{"formula": "clean Pd(111)", "case": "etch step HF(g) → F (on 3 Pd) + H (on 3 Pd) (HF breaking its H-F bond), 1.05 nm² surface cell", "xc": "RPBE//r²SCAN+rVV10", "remark": "not checked against measurements; its electronic state is in doubt", "barrier height measured from the adsorbed state [eV]": 1.03, "ΔETS (relative to the separated reactants) [eV]": 1.06, "barrier height for the reverse reaction [eV]": 0.52, "overall barrier (largest rise from any state to a later one) [eV]": 1.06}
{"formula": "aqueous-phase hydrolysis of the Si–O linkage in Si(OSiH₃)₂(CH₃)-OSiH₃, a cluster mimicking a low-dielectric-constant organosilicate, with the assistance of H₂SO₄", "case": "1 M pre-complexed etchant, +3 explicit H2O, associative route", "xc": "ωB97M-V/SMD//B3LYP-D4", "remark": "this method missed its lab check", "ΔG of the reactant complex vs. separated reactants (25 °C) [kJ/mol]": 27.0, "ΔGIM relative to the sum of the isolated reactants (adduct intermediate, T = 25 °C) [kJ/mol]": 83.0, "relative Gibbs energy of TS2 (Si-O cleavage and H transfer, 25 °C, separated reactants = 0) [kJ/mol]": 83.4, "ΔG(separated reactants → product complex) at 25 °C [kJ/mol]": 40.3}
{"formula": "amorphous In-Zn oxide (In:Zn = 1:1)", "case": "O atom (neighbours Zn at 1.93 Å (which has 5 O), In at 2.12 Å (6 O), In at 2.15 Å (6 O), In at 2.27 Å (6 O)), defect-free, quenched sample 3, 1 eV broadening, energy scale calibrated to ZnO's measured peak", "xc": "r²SCAN with a full core hole", "remark": "such values missed their lab check; a learned potential made the glass", "O K-edge absorption onset at a cross section of 0.25 Mb [eV]": 532.01, "E_centroid (O K-edge XAS, 528–548 eV) [eV]": 538.47, "O K-edge XAS peak position (1st of 3 peaks) [eV]": 533.6, "energy of the 2nd of 3 peaks in the O K-edge XANES [eV]": 537.6, "energy of the 3rd of 3 peaks in the O K-edge XAS spectrum [eV]": 541.4}
{"formula": "the reaction CH3N(CH2)CH3* → CH3N(CH)CH3* + H* on Al/Ni-terminated NiAl(110)", "xc": "rev-vdW-DF2", "remark": "this method missed its lab check", "ETS − EIS, with the adsorbed reactant as initial state [eV]": 0.70}
{"formula": "V_O in amorphous In-Ga-Zn-O (In:Ga:Zn = 1:2:1 at. ratio)", "case": "171-atom model no. 7", "xc": "DD-PBE0", "remark": "a learned potential made the glass; not checked against measurements", "EC − ε(+2/0) with each charge state at its lowest-energy site [eV]": 0.28}
{"formula": "Pca2_1 HfO₂ (110) slab in vacuum (8 cation layers)", "case": "polar axis ∥ c, 1 O removed and 1 NH put in instead at each surface of a 36 Å² cell", "xc": "r²SCAN+rVV10", "remark": "not checked against measurements; sensitive to the arrangement of H; the k-mesh can miss a band edge", "mean ionization potential (IP) of the top and bottom surfaces [eV]": 5.54, "depth of the conduction band minimum below the vacuum level, averaged over both faces [eV]": 1.48, "computed E_gap (counting any surface states) [eV]": 4.06}
{"formula": "amorphous Ga-Zn oxide (Ga:Zn = 1:5)", "case": "Zn atom (bonded to 4 O; 3.47 Å from the defect) (the higher in shift of 2 such) at an O vacancy (charge +2; the missing O was bonded to 4 Zn; nearest metals Zn at 2.1 Å, Zn at 2.3 Å, Zn at 2.3 Å, Zn at 2.4 Å and Zn at 2.9 Å)", "xc": "r²SCAN", "remark": "not checked against measurements; a learned potential made the glass; without the cell's charged background, about 0.2 eV higher per unit of positive charge; with the core hole its sign may differ", "Zn 1s binding energy shift without final-state effects, relative to the Zn average in the defect-free film [eV]": -0.02, "change in the atom's initial-state Zn 1s binding energy on introducing the defect [eV]": 0.06}
{"formula": "H2O/2OH defect from one additional water molecule in amorphous In-Ga-Zn-O (cation composition 3:1:1)", "case": "at a site beside a void where it rests at charge 0 as two hydroxyls, with O bonded to In at 2.18 Å, In at 2.25 Å, In at 2.27 Å, and O bonded to In at 2.20 Å, In at 2.21 Å, Fermi level at the conduction band minimum, against water vapour", "xc": "HSE06", "remark": "a learned potential made the glass; not checked against measurements, and a related check on crystals missed; without dispersion; one site in one model", "charged-state formation energy (q = 0) [eV]": -1.24}
{"formula": "a-In–Ga–Zn–O with cation ratio In:Ga:Zn = 5:1:3", "case": "O atom (bonded to 3 In; 3.70 Å from the defect) at an O vacancy holding one H (charge -1; as H on metal; the missing O was bonded to 2 In, 1 Ga and 1 Zn; nearest metals Ga at 2.0 Å, In at 2.2 Å, In at 2.2 Å, Zn at 2.3 Å and In at 3.4 Å)", "xc": "r²SCAN", "remark": "such values missed their lab check; a learned potential made the glass; it may ionize in a larger cell; metals trap two of the electrons, and in HSE06 such forms are almost never as stable as charge +1", "oxygen-17 quadrupolar coupling C_Q [MHz]": -3.78, "asymmetry parameter of the nuclear quadrupole interaction": 0.79}
{"formula": "Cl-covered Si0.5Ge0.5(001)-2×1, strained to the lattice of Si (−2.0%)", "case": "reaction H2(g) + Cl* → H* + HCl(g) (exchange with a surface group; the two bonds swap partners) at a surface Si atom, 2.36 nm² cell", "xc": "rev-vdW-DF2//r²SCAN+rVV10", "remark": "not checked against measurements; one random arrangement of the alloy", "energy of adsorption before reaction, with negative values for bound states [eV]": -0.04, "reaction energy from separated reactants to separated products [eV]": 0.76, "reaction energy excluding product desorption (separated reactants to adsorbed products) [eV]": 0.58, "desorption energy of the gaseous product [eV]": 0.18}
{"formula": "S on a Ru site at the Σ7 (321)[1̄11] symmetric tilt grain boundary of CsCl-structured RuAl", "case": "one solute per 1.00 nm² of boundary area", "xc": "PBEsol", "remark": "not checked against measurements", "Rice-Wang strengthening energy per solute atom (positive = strengthening, negative = embrittling), solute in its most stable site on either fracture surface [eV]": -2.12}
{"formula": "RuO₄ on the hydroxylated (111) surface of cubic bixbyite Y₂O₃, 3.1 bridging OH nm⁻²", "case": "molecular adsorbate, areal density 0.52 nm⁻²", "xc": "r²SCAN+rVV10", "remark": "the gap nearly closes, so it's sensitive to the cell and method", "adsorption-induced deformation energy of the surface [eV]": 0.39, "E(adsorbate in adsorbed geometry) − E(relaxed free adsorbate) [eV]": 1.14, "interaction energy of the deformed adsorbate and surface [eV]": -3.13, "nonlocal dispersion contribution to the adsorption energy [eV]": -0.37, "change in zero-point vibrational energy on adsorption [eV]": 0.01, "maximum harmonic frequency of the adsorbate [cm^-1]": 902}
{"formula": "initially bare Au(100), after adsorbing 5.9 Br per nm²", "case": "removal of one surface atom as AuBr3(g), 1.34 nm² cell", "xc": "rev-vdW-DF2//r²SCAN+rVV10", "remark": "not checked against measurements; an upper bound", "E_removal (easiest site found, any ligands from the surface) [eV]": 4.29}
{"formula": "gaseous SiCl(CH3)2(N(CH3)2)", "xc": "ωB97X-D3(BJ)", "total dipole moment [D]": 2.15}
{"formula": "hydroxylated m-ZrO₂(1̄11) (4.5 bridging OH nm⁻²)", "case": "reaction O-H* + Hf(NMe2)4 → O-Hf(NMe2)3* + HNMe2 (first ligand exchange), 1.33 nm² surface cell", "xc": "r²SCAN+rVV10", "zero-point energy correction to the activation energy from the adsorbed state [eV]": -0.13, "ΔE_ZPE of the TS with respect to the separated reactants [eV]": -0.05, "zero-point correction to E_ads before reaction [eV]": 0.08, "zero-point energy correction to the reaction energy from the separated reactants to the separated products [eV]": 0.02}
{"formula": "Ti substituting on the Cu site at the (211) twin interface in the θ phase CuAl₂", "case": "Cu-site substitution at the site of greatest compression, GB area per solute 0.74 nm²", "xc": "r²SCAN", "remark": "not checked against measurements; a lower, rearranged form isn't counted", "E_seg relative to a substitutional site in bulk CuAl₂ (negative if bound) [eV]": -0.32}